crystal & symmetry & case & functional & result \\
\hline
Cd$_2$Sc$_2$O & P4/nmm & (1 0 4) surface plane & r2SCAN+rVV10 & surface energy γ 1.2 J/m² \\
Cs8Mg3Zn9Te16 & P2 & gap: HSE06, wavelength: 248, period: 100, width: 30, height: 150 & r2SCAN with the gap of HSE06, with independent particles & real part of the film's complex refractive index at 248 nm 2.82; film extinction coefficient at 248 nm 1.62 \\
LiSbO$_2$ & Pbcn & - & r2SCAN+rVV10 & net spin moment 0.0 Bohr magnetons per atom \\
ordered BeInAlSe$_{0.5}$S$_{3.5}$ & P1 & - & r2SCAN+rVV10 & mean atomic volume 21 Å3/atom \\
downeyite (selenium dioxide) & - & - & r2SCAN+rVV10 & bulk elastic modulus 32 GPa \\
CaTa2Si4O14 & Pmc21 & - & HSE06 & computed VBM–CBM gap 5.6 eV \\
K2Ba2ZrSb2Te2 & P21/c & temperature: 300 & Boltzmann equation in PET-MAD, on a structure that the potential relaxed and DFT didn't & off-diagonal share of the lattice thermal conductivity at 300 K in an MLIP-based BTE calculation 37.53 %; fraction of the scattering of heat-carrying phonons arising from four-phonon (4ph) processes at 300 K in a Boltzmann transport calculation with a machine learning interatomic potential (MLIP) 11.7 %; cutoff MFP giving half of the total lattice thermal conductivity at 300 K by the BTE with a machine-learned force field 8.5 nm; κ$_{lat}$ (a axis, 300 K, MLIP-BTE) 0.40 W/mK; κ$_{ph}$,b (300 K, MLIP + BTE) 0.26 W/mK; κ$_L$ along c at 300 K (MLIP-BTE) 0.29 W/mK \\
Sr$_2$AgHg$_2$As$_3$O$_{12}$ & I4$_1$/acd & (1 1 0) surface plane & r²SCAN & surface energy γ 0.7 J/m² \\